* the reaction Ti(N(CH3)2)(NH2)(Cp)* → Ti(NH2)(Cp)* + N(CH3)2* on N/Ti-terminated TiN(100): rev-vdW-DF2 Ti-N bond length in the transition state (breaking bond) 3.10 Å, imaginary frequency of the transition state (magnitude, rigid slab) 167 cm⁻¹, Bader charge on the adsorbate in the transition state (net) -0.38 e, E_ZPE(TS) − E_ZPE(IS) -0.06 eV